Simulation summary

[DFT-HSE06] Y2SiS (I41/amd), neutral S interstitial, 32-atom cell, from the pure elements (remark: doubtful: it includes the strain energy of another functional's geometry): E_f = 0.4 eV
[DFT-r2SCAN] Zn₆S₃Se₂Te (Cm), V_Zn⁰ center (next to 1 S, 1 Se and 2 Te), 36-atom cell, μ_i = μ_i(pure element): E_f = 2.4 eV
[DFT-PBEsol] FrIBrCl (R3m), neutral Cl interstitial, 32-atom cell, from the pure elements: E_f = 0.8 eV
[DFT (LDA)] Sc3Cu4Si4 (C2/m), neutral Cu vacancy, 33-atom cell, from the pure elements (remark: doubtful: it includes the strain energy of another functional's geometry): E_f = 1.6 eV
[DFT-HSE06] PdAu3Cu3Sn5 (Cm), neutral Sn vacancy (site 1 of 5), 36-atom cell, from the pure elements (remark: doubtful: it includes the strain energy of another functional's geometry): E_f = 1.4 eV
[r²SCAN+rVV10] BaFeTeO₆ (P312), Teᵢ⁰ center, 27-atom cell, μ_i = μ_i(pure element) (remark: doubtful: the run may have ended in a false, metastable or unconverged electronic or spin state): E_f = 2.0 eV
[vdW-DF-cx] SrCu₃O₄ (Pm3̄n), V_Cu⁰ center, 32-atom cell, μ_i = μ_i(pure element) (remark: doubtful: it includes the strain energy of another functional's geometry): E_f = 1.4 eV
[MS-PBEl] InGa₅Al₂N₈ (C222), Inᵢ⁰ center, 32-atom cell, μ_i = μ_i(pure element) (remark: doubtful: it includes the strain energy of another functional's geometry): E_f = 9.7 eV
[r²SCAN+D3(BJ)-ATM] CdHg3ZnS5 (Cm), neutral Hg interstitial, 30-atom cell, from the pure elements: E_f = 1.5 eV
[SevenNet-0 (machine-learned potential)] alamosite (PbSiO₃), V_Pb⁰ center (site 1 of 3), 60-atom cell, μ_i = μ_i(pure element): E_f = 3.5 eV
[DFT-HSE06] Ti₂TaFe (P4/mmm), Ta_Fe⁰ center, 32-atom cell, μ_i = μ_i(pure element) (remark: doubtful: it includes the strain energy of another functional's geometry): E_f = 1.5 eV
[DFT-PBEsol] Y₄N₂S₂Se (C2/m), Se_S⁰ center, 27-atom cell, μ_i = μ_i(pure element): E_f = 0.4 eV
[DFT-PBEsol] Cd₃Hg₄ZnTe₈ (Pm), V_Te⁰ center (site 6 of 8), 32-atom cell, μ_i = μ_i(pure element): E_f = 1.8 eV
[DFT-PBEsol] AuCu₇Sn₈ (P3̄m1), V_Sn⁰ center (site 3 of 4), 48-atom cell, μ_i = μ_i(pure element): E_f = 1.9 eV
[SevenNet-l3i5 (machine-learned potential)] Ti₄AlSiN₂ (P6̄m2), N_Si⁰ center, 32-atom cell, μ_i = μ_i(pure element): E_f = 1.2 eV
[DFT-HSE06] RuRhPt₆ (P4/mmm), V_Rh⁰ center, 32-atom cell, μ_i = μ_i(pure element) (remark: doubtful: it includes the strain energy of another functional's geometry): E_f = 0.7 eV
[DFT-HSE06] Sr₂LaRh (Cm), V_Rh⁰ center, 36-atom cell, μ_i = μ_i(pure element) (remark: doubtful: it includes the strain energy of another functional's geometry): E_f = 1.2 eV
[DFT (LDA)] Mg₈SiGe₃ (Pm3̄m), V_Ge⁰ center, 24-atom cell, μ_i = μ_i(pure element) (remark: doubtful): E_f = 2.5 eV
[r²SCAN+rVV10] Ni₅Cu₂Ga (I4/mmm), V_Ga⁰ center, 32-atom cell, μ_i = μ_i(pure element) (remark: doubtful: it includes the strain energy of another functional's geometry): E_f = 3.2 eV
[MACE-MPA-0 (machine-learned potential)] Ba₂TiRuO₆ (I4/mmm), Ti_Ba⁰ center, 30-atom cell, μ_i = μ_i(pure element): E_f = 1.2 eV
[PET-OMAD-S (machine-learned potential)] Sr2Pt4Zn3Al (P-4m2), neutral Zn-on-Pt antisite (site 1 of 3), 40-atom cell, from the pure elements: E_f = 1.1 eV
[PET-OMat-S (machine-learned potential)] ScZrSnC (P-3m1), neutral C vacancy (next to 6 Zr), 32-atom cell, from the pure elements: E_f = 3.1 eV
[DFT-r2SCAN] TaNb₂WP₄ (Pmm2), Ta_Nb⁰ center (site 1 of 2), 32-atom cell, μ_i = μ_i(pure element): E_f = 0.2 eV
[DFT-PBEsol] Mn₂IrCo₂PtGa₂ (P4̄m2), Ga_Mn⁰ center, 32-atom cell, μ_i = μ_i(pure element): E_f = -0.3 eV